Simulation summary

r2SCAN predicts that an O atom (bonded to 2 Ga and 1 Zn at 1.83 to 2.06 Å) in low-density amorphous InGaZnO$_{4}$ (5.53 g/cm³) (quenched structure 8, no defects) (remark: such values missed their lab check; a learned potential made the glass) has a ¹⁷O quadrupole coupling constant (C_Q) of 4.89 MHz and an asymmetry parameter of the nuclear quadrupole interaction of 0.56. r2SCAN with semicore states predicts that an In atom (bonded to 6 O at 2.11 to 2.35 Å) (the 3rd highest in coupling of 3 such) in amorphous In-Ga-Zn oxide (In:Ga:Zn = 5:1:3) (defect-free, quenched sample 1) (remark: such values missed their lab check, which had only other elements; a learned potential made the glass; the sign means little, as η is near 1) has a ¹¹⁵In NMR quadrupolar coupling parameter C_Q of -200 MHz. r2SCAN predicts that AuBe5-type LuCu$_{5}$ (r2SCAN-optimized geometry) has a mean Fermi velocity v$_{F}$ of 4.41 ×10⁵ m/s. DD-PBE0 gives interstitial O in amorphous In-Ga-Zn oxide (In:Ga:Zn = 2:1:1) (at a site where it rests at charge 0 as a peroxide ion, with O bonded to In at 2.19 Å, In at 2.19 Å, and O bonded to Zn at 1.94 Å, Zn at 2.04 Å) (remark: a learned potential made the glass; not checked against measurements, and a related check on crystals missed; one site in one model) a (0/-2) defect level below the bottom of the conduction band of 1.28 eV and a (0/-2) defect level above the top of the valence band of 1.92 eV. ωB97M-V//r2SCAN+rVV10 predicts that the reaction Si-H* + SiHCl3 → Si-Cl* + SiH2Cl2 on Si(100)-(2×1):H with one H per dimer atom (1.18 nm² supercell) (remark: r2SCAN+rVV10 missed its lab check on barriers) has an energy barrier with respect to the adsorbed state of 1.73 eV and an E$_{TS}$ − E(separated reactants) of 1.35 eV. TASK on r2SCAN geometries gives tetragonal SnO$_{2}$ (P42/mnm) with 3.12% of the O atoms replaced by Br (1.7×10²¹ cm⁻³) (periodic array of neutral dopants, at the undoped r2SCAN lattice, site symmetry m, no spin-orbit coupling) (remark: the same calculation in HSE06 missed its lab check; another form is close in energy, and other methods may prefer it) a computed change in E$_{g}$ with doping (host-like valence edge to host-like conduction edge) of -0.062 eV. a collision-limit estimate on PBE0-D3(BJ) predicts that the gas-phase reaction ZnMeCl → ZnMe + Cl (remark: not checked against measurements) has an upper-bound log10 k(p→∞) at 200 °C, with k in s⁻¹ of -33.0, an upper-bound log10 k(p→∞) at 300 °C, with k in s⁻¹ of -24.3 and an upper-bound log10 k(p→∞) at 400 °C, with k in s⁻¹ of -18.2. ωB97M-V/SMD//B3LYP-D4 with 12 explicit outer waters gives [MoO$_{2}$(OH)(H$_{2}$O)$_{3}$]+ in water (singlet state, octahedral geometry) an average total IAO charge on the outer-sphere water molecules of 0.53 e. PBEsol ΔSCF on r2SCAN+rVV10 geometries predicts that a surface Ni atom (bonded to 6 Al and 4 Ni, and to Cl of the adsorbate; 0.1 Å below the adsorbate-free surface's top heavy atom) beside reacted SiH3Cl (split into SiH3 (on Ni) and Cl (on Al and Ni)) on pristine NiAl (110) facet (coverage 1.08 × 10¹⁴ cm⁻²) (remark: its lab check passed, but had no case like this; other products may be lower) has a Ni 2p3/2 core-electron binding energy (CEBE) from E$_{F}$ on a scale anchored to one measured line of 852.41 eV and a binding energy offset of the nickel 2p3/2 photoemission peak from the substrate's own peak of -0.46 eV. DLPNO-CCSD(T)/CBS//B3LYP-D4 plus ωB97M-V/SMD solvation gives the splitting of the Si–Cl bond in SiH$_{2}$(SiH$_{3}$)–Cl (a cluster mimicking Si after halogen-based etching) by molecular water under aqueous conditions (3 additional explicit water molecules, pure water, associative mechanism) (remark: this method missed its lab check) a ΔG of the reactant complex vs. separated reactants (25 °C) of 23.8 kJ mol⁻¹, a G$_{rel}$ of the intermediate (adduct, 25 °C, separated reactants as reference) of 23.7 kJ mol⁻¹, a free energy of the second transition state (Si–Cl bond breaking and 2 hydrogen transfers) with respect to the isolated reactants at 25 °C of 35.4 kJ mol⁻¹ and a ΔG of the product complex vs. separated reactants (25 °C) of 10.0 kJ mol⁻¹. r2SCAN+rVV10//rev-vdW-DF2 predicts that cyclo[CCCHCHCH] adsorbate on the Si-terminated (10$\bar{1}$2) surface of TaSi$_{2}$ (remark: the same calculation in rev-vdW-DF2 missed its lab check; the surface itself rearranges) has a formation energy with CH$_{4}$(g) and H$_{2}$(g) as reference states of 5.97 eV. ωB97M(2)//PBE0-D3(BJ) gives the gas-phase reaction WCp2H2 + NH3 → WCp2H(NH2) + H2 (remark: not checked against measurements; the barrier from the reactants' complex may be much higher) a Δ‡H (one step, 298 K, from separated reactants) of 257.0 kJ mol⁻¹.